Simulation summary

As measured, the (110) surface of InP (F-43m) has a surface energy of 0.86 J/m² ((110) face, fracture surface energy). We ran DFT-PBEsol on the (110) surface of InP (indium phosphide) (film 10.4 angstroms in thickness) and found that its surface energy is 0.70 J/m2.

When the (100) surface of tetragonal LaBiAl2O6 (I-42m, tetragonal) (film 10.7 angstroms in thickness) is calculated with DFT-PBEsol (remark: doubtful: it includes the strain energy of another functional's geometry), the surface energy is 1.34 J/m2.